[r2SCAN+D3(BJ)] Au2ClF3 (space group C2): shortest center-to-vertex distance in the F coordination polyhedron = 2.074 Å, longest center-to-vertex distance in the F coordination polyhedron = 2.153 Å
[PBE0] InAl2GaP3Sb (space group Imm2): calculated band gap = 1.90 eV